According to GGA-PBEsol, SnZr₃N in #63 (with the lattice vectors of Ti₃SnN) has a compression modulus of 320 GPa.
At the r²SCAN level, ZnPtY₂ in #123 (with the lattice vectors of Y₂NiZn) shows a compression modulus of 104 GPa.
According to r²SCAN, Al₂Cr₃MoC₂ in #156 has a compression modulus of 205 GPa.
According to GGA-PBEsol, lead(II) oxide in #225 (with the lattice vectors of BaO) has a compression modulus of 37 GPa. In experiments on unstrained PbO (phase not stated), the bulk modulus is 23.1 GPa.